Formula; Space group; Functional; Remark; Result
monoclinic Lu7ScW8O32; C2, no. 5; r2SCAN+U; -; "shear modulus 73 GPa; Young's modulus of elasticity 192 GPa"
trigonal SrSnTeO6; P312, no. 149; DFT (r2SCAN); -; E_form -1.96 eV atom⁻¹
monoclinic Ag8Cd4PdGe3Te12Se4(11-2) surface; Cm, no. 8; r2SCAN+rVV10; perhaps lowered by a distortion; surface formation energy 0.41 J m⁻²
rhombohedral Fe4RhAl2; R-3m, no. 166; DFT (r2SCAN); -; "volumetric mass density 7.19 g/cm^3; energy relative to the most stable decomposition products 85 meV atom⁻¹; crystal binding energy relative to isolated atoms 4.83 eV atom⁻¹; DOS at EF 0.54 per eV per atom"